At the DFT (r2SCAN) level, Heusler LiPd2Ge (space group Fm-3m) (remark: doubtful: it includes the strain energy of another functional's geometry) shows a formation enthalpy of -0.59 eV per atom. At the DFT (PBE) level, spinel tin nitride (space group Fd3̄m) shows a computed smallest direct gap of 0.303 eV. When Sn3N4 (Fd-3m) is measured, the band gap is 1.55 eV (γ, spinel). At the GLLB-SC level, Ge2As2Te5 (space group P-3m1) (+3% uniaxial strain along [11-20], other dimensions held) shows an electron effective mass of 0.10 m₀. According to DFT (PBEsol), Nb3Sn (space group Pm-3n) (on the lattice of Nb3Ge) has a density of states N(E) averaged over approximately E_F ± 0.2 eV of 1.332 states/eV per atom. At the DFT (PBE) level, Tl6VNbO8 (space group Amm2) (+1.6% biaxial strain in the (001) plane) shows an average volume per atom of 22.1 Å³ per atom. At the DFT (r2SCAN) level, HgSiN2 (space group R3m) shows an average volume per atom of 12.5 Å³ per atom. According to DFT (PBEsol), TiCuNi₂ (space group R3m) has an average volume per atom of 11.9 Å³ per atom. According to DFT (PBEsol), CdHgTe2 (space group P3m1) has a unit-cell parameter a of 4.592 Å, a unit-cell parameter c of 7.525 Å, a crystallographic density D_x of 6.865 g/cm^3 and an average distance from each atom to its closest neighbor of 2.813 Å.